Formula  Case  Functional  Si-site substitutional solution enthalpy of Ga [eV]  Heat of solution of gallium on the silicon sublattice at the solubility limit [eV]  Change in supercell volume on replacing one silicon atom with gallium [Å³]  Ga–vacancy binding energy for Ga on the Si site [eV]
orthorhombic palladium monosilicide  dilute-limit Ga incorporation  r²SCAN  -0.46  -0.18  1.0  -0.07